Calculated properties

When the Cu interstitial in YRh4Ge6 in No. 121 is calculated with r²SCAN, the binding energy of one added Cu atom is -0.55 eV, the volume that one added Cu atom takes up is 5.7 Å³ and the change of the cell's net moment with one Cu atom added is 0.00 μB. We ran r²SCAN on interstitial Cu in L12 Cu3Al in Pm-3m and found that its binding energy of one added Cu atom is -2.88 eV, its volume that one added Cu atom takes up is 21.3 Å³ and its change of the cell's net moment with one Cu atom added is 0.00 μB. When the Cu interstitial in TiW7 in No. 229 is calculated with r²SCAN (remark: sensitive to the k-mesh), the binding energy of one added Cu atom is -7.14 eV. We ran r²SCAN on the Cu interstitial in hexagonal Pd2Ge in No. 189 and found that its binding energy of one added Cu atom is -0.63 eV, its volume that one added Cu atom takes up is 15.4 Å³ and its change of the cell's net moment with one Cu atom added is 0.00 μB. When the Cu interstitial in ScAl3N4 in No. 8 is calculated with r²SCAN (remark: with the framework broken), the binding energy of one added Cu atom is -5.16 eV. When interstitial Cu in Zr3TiN4 in R-3m is calculated with r²SCAN, the binding energy of one added Cu atom is -5.44 eV, the volume that one added Cu atom takes up is 17.1 Å³ and the change of the cell's net moment with one Cu atom added is 0.00 μB. When interstitial Cu in Gd2Mo3O12 in Pba2 is calculated with r²SCAN, the binding energy of one added Cu atom is -2.15 eV, the volume that one added Cu atom takes up is -9.5 Å³ and the change of the cell's net moment with one Cu atom added is 1 μB. When the Cu interstitial in V3SiC2 in No. 194 is calculated with r²SCAN, the binding energy of one added Cu atom is -1.68 eV, the volume that one added Cu atom takes up is 11.6 Å³ and the change of the cell's net moment with one Cu atom added is 0.00 μB. We ran r²SCAN on the Cu interstitial in Zr7O8N4 in No. 1 (remark: may include the filling of a band) and found that its binding energy of one added Cu atom is -3.78 eV. When the Cu interstitial in orthorhombic MgSiN2 is calculated with r²SCAN, the binding energy of one added Cu atom is -6.43 eV, the volume that one added Cu atom takes up is 15.2 Å³ and the change of the cell's net moment with one Cu atom added is 1 μB. When a Cu self-interstitial in epsilon-Cu3Sn in No. 59 is calculated with r²SCAN, the binding energy of one added Cu atom is -1.82 eV, the volume that one added Cu atom takes up is 23.0 Å³ and the change of the cell's net moment with one Cu atom added is 0.00 μB. We ran r²SCAN on a Cu self-interstitial in CuGa5O8 in No. 216 (remark: with the framework broken) and found that its binding energy of one added Cu atom is -3.29 eV.